crystal	case	method	remark	out-of-plane IR intensity per cell [km/mol]
a-HfO2 with 6.7 surface OH sites per nm²	band of the O-H stretch of hydrogen-bonded OH bonded to two Hf (one mode per cell) at the reacting site before the step O-H* + SiMe3(NMe2) → O-SiMe3* + HNMe2, 1.2 nm² surface cell	rev-vdW-DF2	not checked against measurements; one small patch, and a learned potential made the glass	6.8